When hexagonal HfSiC2 in No. 186 (biaxially strained by -0.8% in the (0001) plane) is calculated with DFT (PBEsol), the electron band mass is 0.29 m_e.
When orthorhombic Al2PAs in No. 31 is calculated with PBE+D3(BJ) (remark: doubtful), the electron band mass is 0.32 m_e.
When hexagonal Be2InN2Cl in No. 187 (at the lattice parameters of Be2YN2Cl) is calculated with RPBE, the electron band mass is 0.26 m_e.
When CuInBr4 in P2/m is calculated with r²SCAN+D4, the electron band mass is 0.46 m_e.
When orthorhombic KScZr2O6 in No. 38 is calculated with r2SCAN meta-GGA, the electron band mass is 1.64 m_e.
We ran DFT-LDA on trigonal TiSi3O8 in No. 156 (remark: doubtful) and found that its electron band mass is 4.40 m_e.
As measured, unstrained Nb2O5 (phase not stated) has an electron mass of 3 m_e (density-of-states). We ran DFT (PBEsol) on Nb2O5 in Pbam (-0.5% uniaxial strain along [010]) and found that its electron band mass is 0.72 m_e.
When unstrained ZnS (hexagonal (C6v)) is measured, the electron mass is 0.28 m_e (single crystal). We ran r2SCAN meta-GGA on ZnS in P63mc (-1.6% biaxial strain in the (0001) plane) and found that its electron band mass is 0.20 m_e.